Calculated properties

1. trigonal Ba2SrSn3O9 (space group P-3m1, #164): PBE excess enthalpy over a mechanical mixture of Pm-3m BaSnO3 and Pm-3m SrSnO3 1.791 meV per atom